anatase-type TiO2 with a clean exposed (101) plane, ordered monolayer of the thiol C12H10S (R-SH → RS* + H*, R = biphenyl-4-yl, H* on a surface anion) / r2SCAN+rVV10 on rev-vdW-DF2 geometries (remark: not checked against measurements; a small difference, which magnifies errors; at one density or more, protons moved, so the layer isn't quite the equation's product) / grafting energy per additional molecule between grafting densities of 2.58 and 3.45 nm⁻² (negative = favourable): -1.1 eV / grafting energy per additional molecule between grafting densities of 3.45 and 5.17 nm⁻² (negative = favourable): -0.2 eV
bare (111)-oriented Cu2O surface, ordered monolayer of the thiol C6H6S (R-SH → RS* + H*, R = phenyl, H* on a surface anion) / optB88-vdW on rev-vdW-DF2 geometries (remark: not checked against measurements; a non-stoichiometric surface may be more stable; a small difference, which magnifies errors; at one density or more, the molecules pull a cation off the surface, and may etch it; at one density or more, includes a rearrangement of the surface) / grafting energy per additional molecule between grafting densities of 3.23 and 4.84 nm⁻² (negative = favourable): -1.7 eV
clean (111) facet of Cu, inhibitor layer of 3-hexyne (bound by hexyne → C6H9* + ½ H2), 1.48 nm² cell / rev-vdW-DF2//r2SCAN+rVV10 (remark: r2SCAN+rVV10 missed its lab check on layers' densities and losses) / stepwise reaction energy per added molecule for a coverage increase from 0 to 0.7 molecules/nm²: -0.55 eV / stepwise reaction energy per added molecule for a coverage increase from 0.7 to 1.3 molecules/nm²: -0.44 eV / stepwise reaction energy per added molecule for a coverage increase from 1.3 to 2 molecules/nm²: -0.48 eV / stepwise reaction energy per added molecule for a coverage increase from 2 to 2.7 molecules/nm²: -0.19 eV / stepwise reaction energy per added molecule for a coverage increase from 2.7 to 3.4 molecules/nm²: 0.34 eV
clean (110) facet of Mo, inhibitor layer of bis(dimethylamino)dimethylsilane (bound by SiMe2(NMe2)2 → SiC6H17N2* + ½ H2), 1.54 nm² cell / RPBE//r2SCAN+rVV10 (remark: r2SCAN+rVV10 missed its lab check on layers' densities and losses; the full layer is bonded otherwise than a lone molecule) / stepwise reaction energy per added molecule for a coverage increase from 1.3 to 2 molecules/nm²: 1.95 eV
dried amorphous SiO2, with strained, exposed Si and 1.4 free OH per nm², inhibitor layer of butanethiol (bound by BuSH → C4H9S* + H*, opening a bond of the surface), 1.45 nm² cell / optB88-vdW//r2SCAN+rVV10 (remark: r2SCAN+rVV10 missed its lab check on layers' densities and losses; one more molecule would fit; one patch of a glass that a learned potential made; sensitive to the site; the slab has a lower form) / stepwise reaction energy per added molecule for a coverage increase from 0 to 0.7 molecules/nm²: -2.73 eV / stepwise reaction energy per added molecule for a coverage increase from 0.7 to 1.4 molecules/nm²: -1.22 eV
bare W(110), ordered monolayer of the carboxylic acid C3H6O2 (R-COOH → RCOO* + ½ H2, R = ethyl) / rev-vdW-DF2 (remark: not checked against measurements; a small difference, which magnifies errors) / grafting energy per additional molecule between grafting densities of 4.04 and 4.72 nm⁻² (negative = favourable): -2.6 eV
(-111) face of bare monoclinic ZrO2, ordered monolayer of the carboxylic acid C9H18O2 (R-COOH → RCOO* + H*, R = octyl, H* on a surface anion) / optB88-vdW on rev-vdW-DF2 geometries (remark: not checked against measurements; a small difference, which magnifies errors) / grafting energy per additional molecule between grafting densities of 2.25 and 4.51 nm⁻² (negative = favourable): -2.4 eV
clean Ru(0001) single-crystal surface, ordered monolayer of the carboxylic acid C13H26O2 (R-COOH → RCOO* + ½ H2, R = dodecyl) / BEEF-vdW on rev-vdW-DF2 geometries (remark: not checked against measurements; a small difference, which magnifies errors) / grafting energy per additional molecule between grafting densities of 3.97 and 4.54 nm⁻² (negative = favourable): -1.6 eV / grafting energy per additional molecule between grafting densities of 4.54 and 5.29 nm⁻² (negative = favourable): -2.3 eV
amorphous HfO2 with 6.7 OH per nm², inhibitor layer of HCOOH (bound by HCOOH + OH* → CHO2* + H2O), 1.19 nm² cell / optB88-vdW//r2SCAN+rVV10 (remark: r2SCAN+rVV10 missed its lab check on layers' densities and losses; one patch of a glass that a learned potential made) / stepwise reaction energy per added molecule for a coverage increase from 0 to 0.8 molecules/nm²: -0.54 eV / stepwise reaction energy per added molecule for a coverage increase from 0.8 to 1.7 molecules/nm²: -0.47 eV / stepwise reaction energy per added molecule for a coverage increase from 1.7 to 2.5 molecules/nm²: -0.63 eV / stepwise reaction energy per added molecule for a coverage increase from 2.5 to 3.3 molecules/nm²: -0.29 eV / stepwise reaction energy per added molecule for a coverage increase from 3.3 to 4.2 molecules/nm²: -0.72 eV / stepwise reaction energy per added molecule for a coverage increase from 4.2 to 5 molecules/nm²: -0.19 eV
amorphous Al2O3 surface with an OH density of 7.2 nm⁻², inhibitor layer of butylphosphonic acid (bound by BuPO3H2 + OH* → PC4H10O3* + H2O), 1.11 nm² cell / optB88-vdW//r2SCAN+rVV10 (remark: r2SCAN+rVV10 missed its lab check on layers' densities and losses; one patch of a glass that a learned potential made; the slab has a lower form) / stepwise reaction energy per added molecule for a coverage increase from 5.4 to 6.3 molecules/nm²: 3.69 eV
bare Co(0001), ordered monolayer of the sulfonic acid C18H38O3S (R-SO3H → RSO3* + ½ H2, R = octadecyl) / BEEF-vdW on rev-vdW-DF2 geometries (remark: not checked against measurements; a small difference, which magnifies errors) / grafting energy per additional molecule between grafting densities of 3.17 and 3.81 nm⁻² (negative = favourable): 0.4 eV / grafting energy per additional molecule between grafting densities of 3.81 and 4.76 nm⁻² (negative = favourable): -2.8 eV
amorphous Si3N4 with 4.3 NH2 and 4.3 NH per nm², inhibitor layer of 1-octanethiol (bound by OctSH + NH2* → C8H17S* + NH3), 1.16 nm² cell / ωB97M-V//r2SCAN+rVV10 (remark: r2SCAN+rVV10 missed its lab check on layers' densities and losses; one patch of a glass that a learned potential made; the slab has a lower form; this layer may not form) / stepwise reaction energy per added molecule for a coverage increase from 0 to 0.9 molecules/nm²: -0.79 eV / stepwise reaction energy per added molecule for a coverage increase from 0.9 to 1.7 molecules/nm²: -0.79 eV / stepwise reaction energy per added molecule for a coverage increase from 1.7 to 2.6 molecules/nm²: -0.50 eV / stepwise reaction energy per added molecule for a coverage increase from 2.6 to 3.4 molecules/nm²: -0.29 eV / stepwise reaction energy per added molecule for a coverage increase from 3.4 to 4.3 molecules/nm²: 0.00 eV
amorphous Si2N2O functionalized with NH2 at 1.7/nm², OH at 3.4/nm² and NH at 3.4/nm², inhibitor layer of butanethiol (bound by BuSH + NH2* → C4H9S* + NH3), 1.18 nm² cell / ωB97M-V//r2SCAN+rVV10 (remark: r2SCAN+rVV10 missed its lab check on layers' densities and losses; one patch of a glass that a learned potential made; the slab has a lower form; this layer may not form) / stepwise reaction energy per added molecule for a coverage increase from 0 to 0.8 molecules/nm²: -0.40 eV
bare (001) face of TiSi2 in the C54 structure (Strukturbericht notation), inhibitor layer of ethanol (bound by EtOH → C2H5O* + H*), 1.57 nm² cell / rev-vdW-DF2//r2SCAN+rVV10 (remark: r2SCAN+rVV10 missed its lab check on layers' densities and losses; the slab has a lower form) / stepwise reaction energy per added molecule for a coverage increase from 0 to 0.6 molecules/nm²: -2.06 eV / stepwise reaction energy per added molecule for a coverage increase from 0.6 to 1.3 molecules/nm²: -2.10 eV / stepwise reaction energy per added molecule for a coverage increase from 1.3 to 1.9 molecules/nm²: -1.91 eV / stepwise reaction energy per added molecule for a coverage increase from 1.9 to 2.6 molecules/nm²: -1.88 eV / stepwise reaction energy per added molecule for a coverage increase from 2.6 to 3.2 molecules/nm²: -1.80 eV / stepwise reaction energy per added molecule for a coverage increase from 3.2 to 3.8 molecules/nm²: -1.90 eV
NH2/NH3-terminated AlN(0001), with NH2 on 3/4 and NH3 on 1/4 of the topmost Al atoms, inhibitor layer of butylphosphonic acid (bound by BuPO3H2 → PC4H10O3* + H*), 1.00 nm² cell / HSE06-D3(BJ)//r2SCAN+rVV10 (remark: r2SCAN+rVV10 missed its lab check on layers' densities and losses; the polar slab has an unscreened field; this layer may not form) / stepwise reaction energy per added molecule for a coverage increase from 0 to 1 molecules/nm²: -1.65 eV / stepwise reaction energy per added molecule for a coverage increase from 1 to 2 molecules/nm²: -1.88 eV / stepwise reaction energy per added molecule for a coverage increase from 2 to 3 molecules/nm²: -1.55 eV / stepwise reaction energy per added molecule for a coverage increase from 3 to 4 molecules/nm²: -1.62 eV / stepwise reaction energy per added molecule for a coverage increase from 4 to 5 molecules/nm²: -0.61 eV
Si(100)-(2×1), with one H on each dimer atom, inhibitor layer of butanal (bound by butanal + H* → C4H9O*), 1.18 nm² cell / r2SCAN+rVV10 (remark: this method missed its lab check on layers' densities and losses; this layer may not form) / stepwise reaction energy per added molecule for a coverage increase from 5.1 to 5.9 molecules/nm²: -1.82 eV / stepwise reaction energy per added molecule for a coverage increase from 5.9 to 6.8 molecules/nm²: -1.56 eV